Calculated properties

Task: estimate the r2SCAN+rVV10 result for the band of the bend of CH bonded to two C and Ru (mixed with the C-C stretch of CH bonded to two C and Ru; the 4th highest in wavenumber of 6 such; 2 modes per cell) at the reacting site after the step RuCp2 → Ru(C5H5)* + C5H5* on Ir(111), with a quarter layer of O in fcc hollows (2×2) (1.0 nm² cell) (remark: the product may have lower forms).
Answer: fraction of the band's vibrational character from the assigned motion 58 %

Task: estimate the HSE06 ΔSCF on r2SCAN+rVV10 geometries result for a C atom (in C2H5O; bonded to 3 H and C) of the adsorbed product of the step OH* + EtOH → OEt* + H2O on hydroxyl-covered wurtzite-type ZnO(0001) bearing 5.6 bridge-bonded OH groups per square nanometer (areal coverage of 0.92 per square nanometer) (remark: the slab has an unscreened polarization field; the slab's own field lowers the top's lines by roughly 0.2 eV against the substrate's; the product may have lower forms).
Answer: C 1s core ionization energy (relative to the vacuum level of the surface with no adsorbate, calibrated using one experimental peak) 288.93 eV

Q: What does RPBE//rev-vdW-DF2 give for the reaction Ti(CH3)2Cp2* + H* → Ti(CH3)Cp2* + CH4* on Si-terminated C54-TiSi2(111) precovered with 13.2 H per nm² (1.82 nm² of surface per periodic cell) (remark: the surface itself rearranges; the layer rearranges into a lower form than its reference; the layer has a lower arrangement that the search missed; the search may have missed a lower arrangement of the layer; may include a further rebuilding of the surface; only an estimate, as no saddle converged)?
A: The E<sub>TS</sub> − E<sub>IS</sub>, with the reactants adsorbed separately as the initial state is 1.11 eV.

Task: estimate the PBEsol result for the band of the Hf-Cl stretch of Cl bonded to Hf (2 modes per cell) at the reacting site after the step O-H* + HfCl4 → O-HfCl3* + HCl on Si(100)-(2×1), with one OH and one H on each dimer, and every OH on the same side of the row (1.2 nm² cell) (remark: not checked against measurements; the product may have lower forms).
Answer: I<sub>IR</sub> per cell (E ⊥ surface) 1.3 km/mol

Task: estimate the r2SCAN result for substitutional Sb on the Ti site in amorphous Ti<sub>47</sub>N<sub>33</sub>O<sub>20</sub> (avg. over sites) (remark: a learned potential made the glass).
Answer: Bader charge of Sb 0.39 e, QTAIM atomic volume of Sb 19.6 Å3, magnetic moment of Sb 0 μB and distance from Sb to its nearest neighbor 2.15 Å

Q: What does r2SCAN give for an O atom (bonded to 2 Ga and 1 Zn; to 2 Ga and 2 Zn without the defect; 2.84 Å from the defect) at an O vacancy (charge +2; the missing O was bonded to 3 Ga; nearest metals Ga at 2.0 Å, Ga at 2.1 Å, Ga at 2.7 Å, Ga at 2.7 Å and Zn at 3.2 Å) in amorphous Ga-Zn oxide (Ga:Zn = 5:1) (remark: not checked against measurements; a learned potential made the glass; without the cell's charged background, about 0.2 eV higher per unit of positive charge; with the core hole its sign may differ)?
A: The O 1s binding energy shift without final-state effects, relative to the O average in the defect-free film is -0.09 eV and the O 1s binding energy shift in the initial-state approximation, relative to the same atom without the defect is -0.20 eV.

Task: estimate the PBEsol on HSE06 geometries result for the gallium–titanium complex (Ga<sub>Al</sub>–Ti<sub>Al</sub>) in wurtzite AlN (space group P6<sub>3</sub>mc) (charge 0, spin 1/2, about C1 symmetry, nucleus: Al with 4 N at 1.88 to 1.90 Å, 3.0 Å from the atom with the most spin) (remark: the sign means little, as η is near 1).
Answer: ²⁷Al C<sub>Q</sub> -2.13 MHz

Q: What does LDA give for polar orthorhombic Hf<sub>0.75</sub>Zr<sub>0.25</sub>O<sub>2</sub> (space group 29) with a cation-site Ge fraction of 3.12% (no applied stress, random alloy modelled by one Hf<sub>23</sub>Zr<sub>8</sub>GeO<sub>64</sub> SQS, single-domain, axis convention: 1 the longest axis, 3 parallel to P on the fluorite-referenced branch) (remark: not checked against measurements)?
A: The C11 is 395 GPa, the C22 is 404 GPa, the C33 is 396 GPa, the C23 is 138 GPa, the C13 is 125 GPa and the C12 is 158 GPa.

Q: What does LAK ΔSCF on r2SCAN geometries give for a Ga atom (neighbours O at 1.86, 1.94, 1.94, 1.97 and 1.99 Å; nearest metal Ga at 2.97 Å) in amorphous In-Ga-O with In:Ga = 1:1 (quenched structure 6, no defects) (remark: not checked against measurements; a learned potential made the glass)?
A: The Ga 2p core-level binding energy shift relative to the Ga average in the defect-free film is 0.13 eV.

Q: What does PBEsol give for diffusion of Ta along the fcc Cu Σ5 (210)[001] symmetric tilt GB (remark: the same calculation in r2SCAN missed its lab check)?
A: The activation energy for diffusion along [1-20] (including any defect formation energy) is 1.79 eV.

Q: What does HSE06 ΔSCF on r2SCAN+rVV10 geometries give for a C atom (bonded to 4 C) of intact adsorbed dicobalt hexacarbonyl tert-butylacetylene on OH-terminated m-HfO<sub>2</sub>(-111) (terminal OH: 2.3 nm⁻², bridging OH: 2.3 nm⁻²) (areal coverage of 0.76 per square nanometer) (remark: its lab check passed, but had no case like this; less sure, as electrons probably drifted into a level that the hole pulls down)?
A: The C 1s core ionization energy (relative to the vacuum level of the surface with no adsorbate, calibrated using one experimental peak) is 291.11 eV.

Task: estimate the optB88-vdW on rev-vdW-DF2 geometries result for an ordered monolayer of the alkyne C20H38 (R-C≡CH → RCC* + ½ H2, R = octadecyl) on bare Pt(111) (3.75 molecules per nm², 1 per cell) (remark: not checked against measurements).
Answer: average reaction energy per adsorbate (uncoated surface and gas as reference, negative = favourable) -3.19 eV

Q: What does RPBE on r2SCAN geometries give for potassium interstitial in amorphous Ta<sub>36</sub>Si<sub>14</sub>N<sub>50</sub> (geometry-optimized from the largest cavities, site average) (remark: the same calculation in r2SCAN missed its lab check; a learned potential made the glass; the glass settled further at some sites; an estimate, as the glass settled further at some sites; single hops understate the barrier to diffusion)?
A: The solution energy at the transition state of the lowest-barrier hop (bulk K reference) is 3.81 eV.

Q: What does optB86b-vdW give for a bilayer of GaSe-type Ga2SeTe (Te-Ga-Ga-Se from the bottom) on SnSe2 midway between AbC AbbA and AbC BccB stacking (stacking sequence read from the bottom up, capital letters denote anions, lattice-matched by strain) (remark: not checked against measurements; rough, as the gap is nearly or fully closed)?
A: The Δφ (electrostatic potential in vacuum, above minus below) is 111.0 mV.

Q: What does rev-vdW-DF2 give for the band of the torsion of OH bonded to Si (the 3rd highest in wavenumber of 3 such; one mode per cell) at the reacting site after the step Si-O-H* + HfCl4 → Si-O-HfCl3* + HCl (earlier: SiCl4 binds at O-H and loses Cl as HCl, then H2O replaces the grafted group's Cl with OH, releasing HCl (three times)) on α-cristobalite SiO<sub>2</sub>(101) slab bearing 4.9 single silanols (≡Si-OH) per square nanometer of surface (cell covering 1.6 square nanometres) (remark: such values missed their lab check in r2SCAN+rVV10; the product may have lower forms; less sure, as it couples to atoms that were held)?
A: The band position (harmonic approximation) is 480 cm⁻¹.

Q: What does r2SCAN give for an O atom (bonded to 1 In and 2 Ga; 3.23 Å from the defect) at interstitial H (charge -1; as H on metal; nearest metals Ga at 1.7 Å, In at 1.9 Å, In at 2.4 Å, Ga at 2.9 Å and Ga at 3.4 Å) in amorphous In-Ga oxide (In:Ga = 1:2) (remark: such values missed their lab check; a learned potential made the glass; usually not the lowest form at this charge)?
A: The ¹⁷O quadrupolar coupling constant C_Q is 5.33 MHz and the EFG tensor asymmetry is 0.24.

Task: estimate the HSE06 result for the sulfur–vacancy complex (S<sub>As</sub>–v<sub>Ga</sub>) in cubic GaAs (charge -1, spin 1/2, about Cs symmetry, nucleus: As with 4 Ga at 2.45 to 2.47 Å, 4.16 Å from the atom with the most spin, mean of 2 alike).
Answer: Voronoi atomic spin population ρ 0.024 electrons, net s-electron spin within the atom's projector augmented-wave sphere 0.001 electrons and p-orbital spin population in the atom's PAW sphere 0.015 electrons

Q: What does r2SCAN+rVV10 give for a gain peak (mostly the antisymmetric C-H stretch of CH3 bonded to Si) in the infrared difference spectrum (after less before, reacting groups only, field normal to the surface, 20 cm-1 line width) of the step O-H* + SiMe3(NMe2) → O-SiMe3* + HNMe2 on TiN(111), with a full layer of O in the places of the next N, and H on one O in three (0.9 nm² cell) (remark: such values missed their lab check in r2SCAN+rVV10; an idealized termination; the product may have lower forms)?
A: The band position (harmonic approximation) is 3097 cm⁻¹.

Task: estimate the LAK + Landauer transport result for Cl at the Σ7 (0001) twist grain boundary in hcp Ru (substituting for Ru, 0.75 solute atoms per nm²) (remark: the same calculation in r2SCAN missed its lab check on pure metals' clean boundaries; may not be converged).
Answer: ΔRA relative to the clean boundary -0.025 fΩ m², specific resistance 0.609 fΩ m², mean electron reflection probability 50.8 % and conductance per area from the Landauer formula 0.8338 ×10¹⁵ S/m²

Q: What does PBEsol ΔSCF on r2SCAN+rVV10 geometries give for a surface Pd atom (bonded to H and 9 Pd; level with the adsorbate-free surface's top heavy atom; one of 2 alike) beside reacted SiH(NMe2)3 (split into C6H18N3Si (on Pd) and H (on Pd)) on clean Pd(111) (areal coverage of 0.95 per square nanometer) (remark: its lab check passed, but had no case like this; other products may be lower)?
A: The Pd 3d5/2 core-level binding energy relative to E<sub>F</sub> (calibrated against one experimental peak) is 335.08 eV and the XPS chemical shift of Pd 3d5/2 from the substrate component is -0.01 eV.

Task: estimate the r2SCAN molecular dynamics result for one impact of a neutral 5 eV Cl atom on clean Mo(110) (target at 0 K, bombarded at normal incidence, line of incidence 0.87 Å from Mo in the surface plane and 0.84 Å from Mo 2.1 Å beneath it, depth zero at the highest host atom, negative on the vacuum side) (remark: one trajectory, not a mean).
Answer: instantaneous projectile kinetic energy (t = 72.8 fs) 4.47 eV, instantaneous projectile kinetic energy (t = 177 fs) 3.32 eV, instantaneous projectile kinetic energy (t = 299.5 fs) 2.22 eV, instantaneous projectile kinetic energy (t = 415.9 fs) 1.38 eV and instantaneous projectile kinetic energy (t = 612.8 fs) 0.38 eV

Task: estimate the r2SCAN result for ZrO2 (space group P42/nmc) (tetragonal structure, in tension along [100], other stresses relaxed) (remark: on a k-mesh that may miss the band edges; past the first instability in r2SCAN).
Answer: theoretical E<sub>g</sub> at 32.5% strain in tension 4.16 eV, theoretical E<sub>g</sub> at 35% strain in tension 4.06 eV, theoretical E<sub>g</sub> at 37.5% strain in tension 3.97 eV and theoretical E<sub>g</sub> at 40% strain in tension 3.90 eV

Q: What does PBEsol on HSE06 geometries give for the aluminum–tantalum complex (Al<sub>Zr</sub>–Ta<sub>Hf</sub>) in HfZrO<sub>4</sub> (space group Pc) (polar orthorhombic phase, Hf and Zr in alternate (001) planes, charge +1, spin 1/2, about C1 symmetry, nucleus: Hf with 7 O at 2.01 to 2.32 Å, 2.32 Å from the atom with the most spin) (remark: a lower, rearranged state exists)?
A: The Voronoi atomic spin population ρ is -0.006 electrons.

Task: estimate the r2SCAN ΔSCF on r2SCAN+rVV10 geometries result for a surface Ta atom (bonded to 5 N, and to C of the adsorbate; 0.5 Å below the adsorbate-free surface's top heavy atom) beside intact adsorbed acetone on clean, distorted cubic TaN(100) surface (areal coverage of 0.65 per square nanometer) (remark: its lab check passed, but had no case like this; the thin slab distorts; the surface is metastable, as it has a lower form; the slab is probably too thin, so it may be 0.4 eV off; its calibration, in a metal, may not carry over).
Answer: Ta 4f7/2 core-level binding energy relative to E<sub>F</sub> (calibrated against one experimental peak) 23.57 eV

Task: estimate the PBEsol result for the band of the skeletal bend at Si bonded to three C and O (mixed with the antisymmetric Ga-O stretch of O bonded to two Ga and Si; skeletal bend at N bonded to two C and two Ga; one mode per cell) at the reacting site after the step SiMe3(NMe2) → SiMe3* + NMe2* on clean β-Ga<sub>2</sub>O<sub>3</sub>(010) surface (cell covering 1.4 square nanometres) (remark: such values missed their lab check in r2SCAN+rVV10; the product may have lower forms).
Answer: band position (harmonic approximation) 473 cm⁻¹

Q: What does HSE06 give for a missing nitrogen atom in h-BN (net spin moment: 0 μB for charge +1, 1 μB for charge 0) (remark: such values missed their lab check)?
A: The emission FWHM at 0 K for electron capture in charge state +1 is 0.40 eV and the emission linewidth at 0 K for hole capture by the 0 charge state is 0.58 eV.

Task: estimate the LAK ΔSCF on r2SCAN geometries result for an O atom (neighbours Ga at 1.83 Å (which has 4 O), Zn at 1.98 Å (4 O), Zn at 2.02 Å (4 O), Zn at 2.27 Å (4 O); 2.4 Å from the defect) at interstitial H (charge -1; as H on metal; nearest metals Zn at 1.7 Å, Zn at 1.8 Å, Zn at 1.9 Å, Zn at 2.4 Å and Ga at 3.1 Å) in a-In–Ga–Zn–O with cation ratio In:Ga:Zn = 1:3:6 (remark: not checked against measurements; a learned potential made the glass; usually not the lowest form at this charge; includes a lasting rearrangement of the glass; without the cell's charged background, about 0.2 eV higher per unit of positive charge).
Answer: O 1s core-level binding energy shift relative to the O average in the defect-free film -0.16 eV

Task: estimate the r2SCAN result for Mg/Mo co-substituted Pca2₁ ZrO<sub>2</sub> (Mg on 3.12% of cation sites, Mo on 3.12% of cation sites) (fully relaxed at zero stress, one Zr<sub>30</sub>MgMoO<sub>64</sub> special quasirandom structure, uniform switching path that exchanges the polar and spacer layers) (remark: not checked against measurements; another path to the same state is lower).
Answer: ΔE<sub>sw</sub> (switching barrier) 56.4 meV per formula unit

Q: What does PBEsol give for the band of the bend of OH bonded to two Zn (the higher in wavenumber of 2 such; one mode per cell) at the reacting site after the step O-H* + SiH3(NiPr2) → O-SiH3* + HNiPr2 on amorphous InGaZnO<sub>4</sub> with a surface OH density of 6.9 nm⁻² (cell covering 1.2 square nanometres) (remark: not checked against measurements; one small patch, and a learned potential made the glass; the product may have lower forms; rough, from few k-points)?
A: The infrared intensity per cell, sum of the two in-plane polarizations is 210 km/mol.

Task: estimate the PBE0-D3(BJ)//ωB97X-D3(BJ) (ωB97X-V for some structures) result for the complex of MoH<sub>3</sub>Cl<sub>2</sub> with AlH<sub>2</sub>Cl formed when MoH<sub>2</sub>Cl<sub>3</sub> and AlH<sub>3</sub> exchange ligands in the gas phase (spin doublet) (remark: not checked against measurements).
Answer: enthalpy relative to the separated reactants at 298 K -199.8 kJ/mol

Q: What does r2SCAN give for interfacial Hf in the Cu(111)/Ta-TaN(0001) coincidence interface (Ta-terminated TaN, WC structure type) (optimal segregation site, A = 0.66 nm² per solute, coincidence lattice of 4:3 surface meshes, azimuthal rotation 30°, TaN strained by -0.6% and -0.6%) (remark: an idealized interface, with no sites tried inside the TaN)?
A: The distance between the hafnium solute and its closest copper neighbor is 2.51 Å, the distance between the hafnium solute and its closest tantalum neighbor is 2.69 Å, the q<sub>Bader</sub> of the Hf solute is 1.37 e, the m<sub>Hirshfeld</sub> of the Hf solute is 0.00 μB and the Voronoi volume of the Hf solute is 14.1 Å3.

Task: estimate the TASK on r2SCAN geometries result for cubic SrTiO<sub>3</sub> (Pm-3m) with a 1.23% H fraction on the O sublattice (6.2×10²⁰ cm⁻³) (neutral dopants on a regular lattice, r2SCAN cell of the dopant-free crystal, SOC off) (remark: not checked against measurements).
Answer: Fermi level position above the CBM 0.099 eV